Simulation summary

Crystal; Case; Functional; Remark; log10(equilibrium coverage) of the molecularly adsorbed species at 250 °C, as a fraction of sites and with reactions neglected
OH-terminated a-SiO₂ (4.1 groups/nm²) following O–H* + Ru(tmm)(CO)₃(g) → O–Ru(CO)₃(tmm·H)*; H2 adsorbed, surface cell area 1.45 nm², p = 10 Pa; transition-state theory on HSE06-D3(BJ)//r2SCAN+rVV10; "not checked against measurements; one patch of a glass that a learned potential made; the slab has a lower form"; -8.0